HSE06 hybrid DFT run on Na2Nb2Se3Te (P3m1) finished: calculated band gap = 0.93 eV
HSE06 hybrid DFT run on TaCo2Ni (I-4m2), +3% [100]/[001] shear strain finished: calculated band gap = 0.00 eV